Simulation summary

[TPSS] monoclinic CuCoNb2 [Pm, No. 6]: mean density of states in a window of roughly ±0.2 eV centred on E_F = 0.973 states/eV per atom, average Fermi velocity = 2.815 10⁵ m/s
[PBE] monoclinic LaAu3SiAl [P2/m, No. 10], uniaxial strain ∥ [100]: -1.5%: distance from lanthanum to the furthest atom in its first coordination sphere = 3.636 angstrom, mean strain normal to the load axis = 0.487 %
[r2SCAN] β-silicon nitride [P6_3/m, No. 176], initial symmetry P63/m (remark: doubtful: it includes the strain energy of another functional's geometry): total-energy difference E − E_P31c = -3.07 meV per atom
[PBE] tetragonal germanium dioxide [P4_12_12, No. 92], pressure: 6 GPa: enthalpy relative to the P6222 phase = -198.2 meV per atom
[MACE-MPA-0 (machine-learned potential)] monoclinic InCu2ScO4 [C2/m, No. 12], -2.25% biaxial strain in (001), no Poisson relaxation: E_strain = 14.99 meV per atom, mean in-plane normal stress in the tension-positive convention = -8.229 GPa
[MACE-MPA-0 (machine-learned potential)] tetragonal Ru3Sr2BaO9 [P4/mmm, No. 123] (remark: without LO-TO splitting): maximum zone-center phonon frequency (no LO-TO splitting) = 610 cm^-1
[rVV10] FeBr3 [R-3], -2.4% biaxial strain in the (0001) plane: cell parameter a = 6.324 angstrom, c lattice constant = 18.09 angstrom, crystallographic density D_x = 4.699 g/cm3, mean nearest-neighbour distance = 2.484 angstrom, shortest Fe–neighbor distance in the first coordination shell = 2.484 angstrom, distance from iron to the furthest atom in its first coordination sphere = 2.633 angstrom; vs experiment: unstrained FeBr3 (hexagonal, R-3): density = 4.5 g/cm³; unstrained FeBr3 (α-TiCl3 type, R-3): a = 6.42, c = 18.4 Å (X-ray diffraction)
[SevenNet-l3i5 (machine-learned potential)] InGaPSb [R3m]: mean atomic volume = 28.2 A^3/atom
[PBEsol] orthorhombic Ga4P3Sb [Amm2, No. 38], uniaxial strain ∥ [100]: +0.5% (remark: doubtful: the gap is so narrow that the bands may be crossed or inverted): calculated electronic band gap = 0.11 eV
[PBEsol] rhombohedral Ni4Pd [R-3m, No. 166], spin-polarized, FM: net spin moment = 0.58 Bohr magnetons per atom
[PW91] 4H-gold: average Fermi velocity = 13.06 10⁵ m/s
[PET-OMat-S (machine-learned potential)] orthorhombic AuTe2I [Pmma, No. 51], biaxial ε_∥ = -2.4%, (001) plane: E_strain = 6.698 meV per atom, mean in-plane normal stress in the tension-positive convention = -1.376 GPa
[PBE+D3(BJ)] trigonal GaIn3Se2S2 [P3m1, No. 156], pressure: 6 GPa: change in cell volume = -12.45 %
[PBE+D3(BJ)] orthorhombic antimony telluride [Pnma, No. 62], under uniaxial strain of +2.4% in the [001] direction, other dimensions fixed: mean nearest-neighbour distance = 2.905 angstrom, shortest Te–neighbor distance in the first coordination shell = 2.849 angstrom, distance from tellurium to the furthest atom in its first coordination sphere = 3.335 angstrom
[MACE-MPA-0 (machine-learned potential)] orthorhombic Ni8CoFe3 [Pmmm, No. 47], biaxial ε_∥ = -2.4%, (001) plane: mean atomic volume = 10.9 A^3/atom
[LDA] trigonal Ga3InSe3S [P3m1, No. 156], biaxial ε_∥ = -2.4%, (0001) plane: m_e* = 0.12 m₀